Calculated properties

With r2SCAN+SOC, we obtain for the neutral Nb_Hf defect (site 2 of 2) in ordered Hf1.5Zr0.5NbN3 (P-6m2, no. 187) (48-atom cell) a density of states within about 0.4 eV of the Fermi energy of 0.355 states/eV per atom. Calculations on the (110) surface of RuIr4 (I4/m) (17.1 Å film) with SCAN+rVV10 yield a calculated VBM–CBM gap of 0.0 eV. With HISS, we obtain for NiFeHfSi2 (I-4m2, no. 119) a density of states within about 0.4 eV of the Fermi energy of 0.266 states/eV per atom. Calculations on Ga3CuSc2(11-20) (P3m1, no. 156) (10.5 Å film) with HSE06 yield a density of states within about 0.2 eV of the Fermi energy of 0.330 states/eV per atom. With MACE-MPA-0 (machine-learned potential), we obtain for WScN3 (P2_1/m, no. 11) (remark: without LO-TO splitting) a highest Γ-point phonon frequency of 809 1/cm. With PBEsol+SOC, we obtain for a 2D form of VZrHfS6 (R3, no. 146) (2 layers) a density of states within about 0.2 eV of the Fermi energy of 0.528 states/eV per atom, a maximum local spin moment of 1.040 μ_B and a magnitude of the largest atomic orbital magnetic moment of 0.020 μ_B. With MACE-MPA-0 (machine-learned potential), we obtain for a neutral Sn-on-Pt antisite in SnPt2S2Se4 (C2/m) (27-atom cell, from the pure elements) (remark: doubtful: it includes the strain energy of another functional's geometry) an energy of formation of 0.3 eV. Calculations on the neutral Ir_Y defect in IrYSi (Pnma, no. 62) (24-atom cell) with r2SCAN+D3(BJ)+SOC yield a density of states within about 0.4 eV of the Fermi energy of 0.332 states/eV per atom.